formula  symmetry  functional  compression modulus [GPa]
S3Ta  C2/m, #12  r2SCAN+rVV10  41
CoLaOP  P4/nmm, #129  r²SCAN  108
Al2Ba3Ge3  Cmcm, #63  GGA-PBEsol  33
Sr2NdBiO6  P21/c  r2SCAN+rVV10  126